Task: estimate the r2SCAN+rVV10 result for P substituting for S (site 3 of 4) in ZrTiSe2S2 (space group P3m1) (1 in 12).
Answer: density of states within about 0.4 eV of the Fermi level 0.253 states/eV per atom

Q: What does DFT-PBEsol give for Mo₅N₈W₃ (space group P-6m2, No. 187)?
A: The density of states within about 0.4 eV of the Fermi level is 0.385 states/eV per atom.

Task: estimate the RPBE result for C₅Nb₄ (space group I4/m, No. 87).
Answer: density of states within about 0.4 eV of the Fermi level 0.398 states/eV per atom

Task: estimate the DFT-PBEsol result for Mn substituting for Cu in CoNiCu (space group P3m1) (11.1% Mn).
Answer: density of states within about 0.4 eV of the Fermi level 1.064 states/eV per atom, spin polarisation near the Fermi level -57.25 %, net spin moment of the cell 22.37 μB and largest spin moment on one atom 3.100 μB

Q: What does LAK give for S₄TaW (space group P-3m1, No. 164)?
A: The density of states within about 0.4 eV of the Fermi level is 0.299 states/eV per atom.

Task: estimate the PBE+D3(BJ) result for N substituting for S in 1T-TiS2 (space group P-3m1) (under +1.5% of biaxial strain in the (0001) plane, 1 in 18) (remark: doubtful: the average over energy may be far from the value at the Fermi level itself, and can even change the other way).
Answer: density of states within about 0.4 eV of the Fermi level 0.165 states/eV per atom

Q: What does DFT (LDA) give for a NiPtSi₂(1 0 0) slab (space group Pmn2₁, No. 31) (3.5 Å film) (remark: doubtful)?
A: The density of states within about 0.4 eV of the Fermi level is 0.613 states/eV per atom.

Task: estimate the DFT-PBEsol result for a neutral Fe-on-Co antisite in CoFe₂ (space group R32, No. 155) (24-atom cell).
Answer: density of states within about 0.4 eV of the Fermi level 1.511 states/eV per atom